Relaxed structures from a DFT study of AlH(CH3) adsorbed on Al/Ir-terminated IrAl(110) precovered with 7.8 CH3 per nm²

They can include metastable forms and reference structures, such as a clean host or a free molecule. Learned potentials proposed many of the starting structures, and made any amorphous part.

A slab (Al33C9H28Ir32), relaxed in rev-vdW-DF2 with the first 32 atoms held:
102
Lattice="10.4141 0 0 -3.4714 9.8185 0 0 0 25" pbc="T T F"
Ir 0.868 1.227 6
Al 3.471 1.227 6
Ir 6.075 1.227 6
Al 8.678 1.227 6
Al 0 3.682 6
Ir 2.603 3.682 6
Al 5.207 3.682 6
Ir 7.81 3.682 6
Ir -0.868 6.136 6
Al 1.736 6.136 6
Ir 4.339 6.136 6
Al 6.943 6.136 6
Al -1.736 8.591 6
Ir 0.868 8.591 6
Al 3.471 8.591 6
Ir 6.075 8.591 6
Al 0 0 8.126
Ir 2.603 0 8.126
Al 5.207 0 8.126
Ir 7.81 0 8.126
Ir -0.868 2.455 8.126
Al 1.736 2.455 8.126
Ir 4.339 2.455 8.126
Al 6.943 2.455 8.126
Al -1.736 4.909 8.126
Ir 0.868 4.909 8.126
Al 3.471 4.909 8.126
Ir 6.075 4.909 8.126
Ir -2.603 7.364 8.126
Al 0 7.364 8.126
Ir 2.603 7.364 8.126
Al 5.207 7.364 8.126
Ir 0.871 1.239 10.186
Al 8.673 1.198 10.242
Ir 7.818 3.679 10.178
Ir -0.856 6.131 10.194
Ir 4.335 6.128 10.215
Ir 0.859 8.603 10.209
Ir 6.076 8.587 10.209
Al 3.472 1.248 10.31
Ir 6.056 1.219 10.257
Al 0.01 3.694 10.252
Ir 2.622 3.683 10.261
Al 5.205 3.69 10.316
Al 1.742 6.143 10.325
Al 6.919 6.154 10.304
Al 3.492 8.545 10.311
Al -1.737 8.586 10.278
Ir 9.513 2.397 12.268
Al 6.951 2.512 12.306
Al -3.436 9.751 12.338
Ir -0.861 9.817 12.346
Al 1.676 2.43 12.37
Ir 0.788 4.865 12.402
Al 8.663 4.874 12.394
Al 3.497 4.963 12.41
Ir 6.093 4.96 12.357
Ir -2.565 7.369 12.371
Al 0.011 7.361 12.413
Ir 2.615 7.353 12.427
Ir 4.407 9.733 12.41
Al 1.729 9.792 12.399
Ir 4.346 2.468 12.521
Al 5.237 7.336 13.323
H 7.406 0.001 13.979
C 5.019 1.33 14.314
Al 8.829 1.349 14.295
C 3.687 3.619 14.312
H 5.322 0.259 14.374
C 1.974 0.409 14.392
C 6.852 4.479 14.358
H 3.297 4.665 14.351
C -1.925 7.226 14.443
C 2.181 7.574 14.545
H 7.94 4.465 14.561
C 0.598 4.732 14.553
H 0.955 0.073 14.657
H 2.015 1.461 14.719
H 6.516 3.492 14.708
H -0.865 7.439 14.67
H 5.854 1.84 14.816
H 2.898 3.067 14.839
H 1.119 7.675 14.822
H 0.391 3.702 14.871
H 4.581 3.66 14.941
H -0.212 5.361 14.946
H -2.153 6.265 14.907
H 4.145 1.368 14.968
H 1.52 5.072 15.037
H 6.419 5.233 15.027
H -2.494 7.992 14.975
H 2.715 8.431 14.972
H -0.813 9.654 15.033
H 2.553 6.682 15.062
C 5.216 7.331 15.336
H 4.655 6.466 15.731
H 4.719 8.23 15.731
H 6.217 7.29 15.789
C 8.804 1.364 16.251
H 7.778 1.277 16.643
H 9.244 2.293 16.645
H 9.38 0.515 16.654

A slab (Al33C9H28Ir32), relaxed in rev-vdW-DF2 with the first 32 atoms held:
102
Lattice="10.4141 0 0 -3.4714 9.8185 0 0 0 25" pbc="T T F"
Ir 0.868 1.227 6
Al 3.471 1.227 6
Ir 6.075 1.227 6
Al 8.678 1.227 6
Al 0 3.682 6
Ir 2.603 3.682 6
Al 5.207 3.682 6
Ir 7.81 3.682 6
Ir -0.868 6.136 6
Al 1.736 6.136 6
Ir 4.339 6.136 6
Al 6.943 6.136 6
Al -1.736 8.591 6
Ir 0.868 8.591 6
Al 3.471 8.591 6
Ir 6.075 8.591 6
Al 0 0 8.126
Ir 2.603 0 8.126
Al 5.207 0 8.126
Ir 7.81 0 8.126
Ir -0.868 2.455 8.126
Al 1.736 2.455 8.126
Ir 4.339 2.455 8.126
Al 6.943 2.455 8.126
Al -1.736 4.909 8.126
Ir 0.868 4.909 8.126
Al 3.471 4.909 8.126
Ir 6.075 4.909 8.126
Ir -2.603 7.364 8.126
Al 0 7.364 8.126
Ir 2.603 7.364 8.126
Al 5.207 7.364 8.126
Ir 0.879 1.228 10.178
Al 8.679 1.212 10.231
Al 0.015 3.693 10.241
Ir 7.776 3.695 10.232
Ir -0.863 6.13 10.192
Ir 0.864 8.602 10.208
Ir 6.074 8.579 10.222
Al 3.477 1.237 10.305
Ir 6.058 1.225 10.268
Ir 2.634 3.679 10.257
Al 1.733 6.138 10.304
Ir 4.363 6.129 10.265
Al 6.942 6.123 10.31
Al -1.722 8.587 10.259
Al 3.467 8.575 10.283
Al 5.205 3.685 10.354
Ir 9.548 2.392 12.255
Al 6.965 2.482 12.336
Al -3.403 9.754 12.331
Ir -0.862 9.792 12.345
Al 1.677 2.419 12.369
Al -1.691 4.876 12.359
Ir 0.823 4.866 12.389
Al 3.429 4.907 12.392
Ir -2.518 7.343 12.368
Al 0.04 7.359 12.388
Ir 2.607 7.36 12.408
Al 5.249 7.375 12.434
Al 1.731 9.779 12.41
Ir 4.402 9.778 12.411
Ir 4.335 2.426 12.545
Ir 6.104 4.942 12.567
H 4.018 9.801 14.009
C 4.976 1.244 14.336
Al 8.943 1.318 14.288
C 3.543 3.459 14.316
H 3.134 4.495 14.338
C 5.415 6.144 14.338
H 5.374 0.203 14.383
C 1.89 0.345 14.374
H 7.184 2.904 14.398
C 6.909 3.979 14.374
H 5.03 7.195 14.369
C 0.486 4.906 14.534
C -2.074 7.211 14.486
C 2.434 7.476 14.57
H -2.572 9.737 14.621
H 1.832 1.392 14.705
H 2.727 2.893 14.785
H -0.296 4.196 14.837
H 7.811 4.467 14.775
H -1.101 7.634 14.772
H 4.068 1.196 14.939
H 5.737 1.813 14.886
H 4.622 5.6 14.861
H 0.214 5.898 14.914
H -2.088 6.188 14.877
H 1.461 7.854 14.925
H 4.381 3.476 15.021
H 6.302 6.184 14.969
H 2.559 6.483 15.021
H 7.58 7.789 15.03
H 3.21 8.138 14.979
H -0.877 9.642 15.038
H 6.12 4.065 15.131
H 1.402 4.607 15.059
C 8.937 1.255 16.248
H 9.392 0.316 16.603
H 7.911 1.294 16.648
H 9.506 2.092 16.68

A slab (Al33C9H28Ir32), relaxed in rev-vdW-DF2 with the first 32 atoms held:
102
Lattice="10.4141 0 0 -3.4714 9.8185 0 0 0 25" pbc="T T F"
Ir 0.868 1.227 6
Al 3.471 1.227 6
Ir 6.075 1.227 6
Al 8.678 1.227 6
Al 0 3.682 6
Ir 2.603 3.682 6
Al 5.207 3.682 6
Ir 7.81 3.682 6
Ir -0.868 6.136 6
Al 1.736 6.136 6
Ir 4.339 6.136 6
Al 6.943 6.136 6
Al -1.736 8.591 6
Ir 0.868 8.591 6
Al 3.471 8.591 6
Ir 6.075 8.591 6
Al 0 0 8.126
Ir 2.603 0 8.126
Al 5.207 0 8.126
Ir 7.81 0 8.126
Ir -0.868 2.455 8.126
Al 1.736 2.455 8.126
Ir 4.339 2.455 8.126
Al 6.943 2.455 8.126
Al -1.736 4.909 8.126
Ir 0.868 4.909 8.126
Al 3.471 4.909 8.126
Ir 6.075 4.909 8.126
Ir -2.603 7.364 8.126
Al 0 7.364 8.126
Ir 2.603 7.364 8.126
Al 5.207 7.364 8.126
Ir 0.868 1.232 10.186
Al 8.681 1.219 10.228
Al 0.01 3.7 10.24
Ir 7.814 3.683 10.185
Ir -0.865 6.142 10.201
Ir 6.074 8.584 10.216
Al 3.471 1.238 10.304
Ir 6.06 1.221 10.261
Ir 2.624 3.68 10.252
Al 5.201 3.668 10.306
Al 1.745 6.144 10.336
Ir 4.335 6.149 10.256
Al 6.95 6.129 10.29
Al -1.732 8.588 10.281
Ir 0.88 8.573 10.255
Al 3.464 8.566 10.302
Ir 9.535 2.409 12.276
Al 6.967 2.515 12.322
Al 5.199 0.002 12.381
Al 1.686 2.419 12.369
Ir 0.812 4.858 12.383
Al 3.47 4.889 12.383
Ir 6.079 4.886 12.379
Al 8.674 4.871 12.389
Ir -2.569 7.331 12.397
Al 0.004 7.342 12.407
Al 5.266 7.345 12.43
Al -3.411 9.763 12.352
Ir -0.867 9.814 12.358
Ir 4.403 9.799 12.38
Ir 4.331 2.432 12.516
Ir 2.639 7.376 12.576
H 4.147 9.782 14.01
H 5.758 0.476 14.286
C 5.148 1.4 14.296
Al 8.872 1.385 14.311
C 3.364 3.402 14.259
C 2.067 0.299 14.444
H 3.281 4.506 14.363
C 3.907 7.126 14.387
H 5.022 7.096 14.41
H 0.246 7.703 14.376
C 1.359 7.718 14.356
H 2.346 3.08 14.521
C 6.323 4.662 14.516
C 0.515 4.766 14.531
C -2.389 7.199 14.547
H -2.405 9.754 14.733
H 2.125 1.333 14.804
H 5.823 2.104 14.809
H 0.232 3.752 14.843
H 7.315 4.297 14.835
H 1.597 8.671 14.846
H 4.292 1.192 14.944
H 5.587 3.962 14.912
H -0.265 5.444 14.909
H 3.628 6.211 14.929
H 8.192 6.177 14.899
H -1.572 7.815 14.928
H 1.449 5.03 15.046
H 6.166 5.62 15.02
H 1.639 6.908 15.032
H 7.103 7.56 15.032
H 3.66 7.995 15.008
H -0.687 9.533 15.041
H 4 3.132 15.108
C 8.843 1.297 16.268
H 9.183 0.309 16.619
H 7.822 1.451 16.654
H 9.493 2.062 16.718

A slab (Al33C9H28Ir32), relaxed in rev-vdW-DF2 with the first 32 atoms held:
102
Lattice="10.4141 0 0 -3.4714 9.8185 0 0 0 25" pbc="T T F"
Ir 0.868 1.227 6
Al 3.471 1.227 6
Ir 6.075 1.227 6
Al 8.678 1.227 6
Al 0 3.682 6
Ir 2.603 3.682 6
Al 5.207 3.682 6
Ir 7.81 3.682 6
Ir -0.868 6.136 6
Al 1.736 6.136 6
Ir 4.339 6.136 6
Al 6.943 6.136 6
Al -1.736 8.591 6
Ir 0.868 8.591 6
Al 3.471 8.591 6
Ir 6.075 8.591 6
Al 0 0 8.126
Ir 2.603 0 8.126
Al 5.207 0 8.126
Ir 7.81 0 8.126
Ir -0.868 2.455 8.126
Al 1.736 2.455 8.126
Ir 4.339 2.455 8.126
Al 6.943 2.455 8.126
Al -1.736 4.909 8.126
Ir 0.868 4.909 8.126
Al 3.471 4.909 8.126
Ir 6.075 4.909 8.126
Ir -2.603 7.364 8.126
Al 0 7.364 8.126
Ir 2.603 7.364 8.126
Al 5.207 7.364 8.126
Ir 6.046 1.251 10.206
Ir 2.623 3.658 10.203
Al 5.21 3.709 10.243
Ir 7.848 3.675 10.24
Ir -0.854 6.116 10.215
Ir 4.325 6.159 10.191
Ir 0.85 8.594 10.193
Ir 6.079 8.594 10.214
Ir 0.85 1.215 10.254
Al 3.461 1.208 10.263
Al 8.681 1.21 10.319
Al 0.005 3.653 10.306
Al 1.736 6.136 10.274
Al 6.927 6.176 10.29
Al -1.745 8.567 10.33
Al 3.489 8.578 10.301
Al 1.771 2.446 12.34
Al 6.972 2.412 12.32
Ir 0.883 4.888 12.341
Ir 6.043 4.896 12.307
Al 3.481 4.987 12.324
Ir 2.683 0.004 12.396
Ir 4.366 2.446 12.374
Al -1.727 4.901 12.416
Al -0.003 7.342 12.428
Ir 2.574 7.337 12.352
Ir 7.785 7.317 12.434
Al 6.929 9.726 12.418
Al 1.768 9.81 12.39
Ir 4.334 9.751 12.357
Ir -0.851 2.413 12.533
Al 5.18 7.298 13.298
H 3.898 2.48 13.951
C 7.02 0.4 14.348
C -0.214 1.258 14.327
C 8.895 3.54 14.332
Al 5.351 3.78 14.301
H 0.263 0.248 14.36
C 1.57 4.457 14.371
H 8.479 4.573 14.377
C 1.806 7.52 14.389
H 5.931 0.443 14.542
C 2.807 0.127 14.556
H 2.589 4.803 14.63
C -2.305 7.038 14.562
H 0.721 7.403 14.593
H 7.375 1.373 14.72
H 1.541 3.404 14.695
H 2.552 1.129 14.926
H 9.293 1.151 14.927
H 0.514 1.862 14.883
H 8.121 2.966 14.864
H 7.543 6.178 14.939
H 2.285 6.706 14.936
H -1.254 6.907 14.864
H 2.086 8.457 14.874
H 0.347 9.735 14.928
H -0.628 3.585 14.964
H 0.884 5.02 15.021
H -1.338 9.222 15.024
H 3.952 9.442 15.009
H -2.689 7.92 15.088
C 5.098 7.308 15.312
H 4.067 7.329 15.692
H 5.615 8.188 15.733
H 5.587 6.426 15.755
C 5.325 3.606 16.251
H 5.362 2.545 16.543
H 4.397 4.034 16.664
H 6.17 4.128 16.727

A slab (Al32C8H24Ir32), relaxed in rev-vdW-DF2 with the first 32 atoms held:
96
Lattice="10.4141 0 0 -3.4714 9.8185 0 0 0 25" pbc="T T F"
Ir 0.868 1.227 6
Al 3.471 1.227 6
Ir 6.075 1.227 6
Al 8.678 1.227 6
Al 0 3.682 6
Ir 2.603 3.682 6
Al 5.207 3.682 6
Ir 7.81 3.682 6
Ir -0.868 6.136 6
Al 1.736 6.136 6
Ir 4.339 6.136 6
Al 6.943 6.136 6
Al -1.736 8.591 6
Ir 0.868 8.591 6
Al 3.471 8.591 6
Ir 6.075 8.591 6
Al 0 0 8.126
Ir 2.603 0 8.126
Al 5.207 0 8.126
Ir 7.81 0 8.126
Ir -0.868 2.455 8.126
Al 1.736 2.455 8.126
Ir 4.339 2.455 8.126
Al 6.943 2.455 8.126
Al -1.736 4.909 8.126
Ir 0.868 4.909 8.126
Al 3.471 4.909 8.126
Ir 6.075 4.909 8.126
Ir -2.603 7.364 8.126
Al 0 7.364 8.126
Ir 2.603 7.364 8.126
Al 5.207 7.364 8.126
Ir 0.888 1.221 10.181
Ir 6.026 1.248 10.239
Al 8.68 1.202 10.227
Ir 7.796 3.69 10.179
Ir -0.852 6.127 10.191
Ir 4.338 6.135 10.215
Ir 0.854 8.605 10.203
Ir 6.115 8.555 10.197
Al 3.472 1.255 10.314
Al -0.01 3.667 10.261
Ir 2.619 3.689 10.259
Al 5.201 3.697 10.329
Al 1.743 6.145 10.326
Al 6.927 6.15 10.303
Al -1.73 8.592 10.281
Al 3.499 8.569 10.291
Ir 9.516 2.391 12.226
Ir 4.385 9.807 12.243
Ir 2.606 0.016 12.349
Al 1.688 2.436 12.368
Al 6.985 2.462 12.363
Ir 0.779 4.847 12.389
Al 8.655 4.886 12.386
Al 3.494 4.977 12.414
Ir 6.098 4.974 12.355
Ir -2.557 7.399 12.351
Al 0.011 7.363 12.412
Ir 2.614 7.38 12.406
Al 1.723 9.802 12.386
Al 6.923 9.791 12.431
Ir 4.364 2.484 12.519
Al 5.22 7.396 13.214
H 5.619 0.337 14.297
C 5.144 1.35 14.283
C 3.742 3.614 14.322
C 6.913 4.535 14.34
C 1.976 0.458 14.395
H 3.304 4.641 14.364
C -1.84 7.256 14.401
H 8.007 4.483 14.523
C 0.526 4.693 14.534
C 2.19 7.616 14.528
H -0.781 7.489 14.618
H 0.958 0.136 14.679
H 2.022 1.515 14.702
H 6.561 3.571 14.73
H 5.918 1.938 14.797
H -0.013 3.78 14.826
H 1.164 7.925 14.787
H 4.277 1.258 14.945
H 3.001 3.021 14.874
H 4.65 3.701 14.926
H -0.014 5.552 14.949
H -2.04 6.292 14.87
H -2.407 8.018 14.94
H 1.508 4.673 15.023
H 6.529 5.328 14.994
H 2.362 6.652 15.022
H 2.869 8.351 14.974
H -0.798 9.718 15.037
C 5.264 7.547 15.22
H 4.952 8.554 15.543
H 6.265 7.369 15.635
H 4.578 6.824 15.69
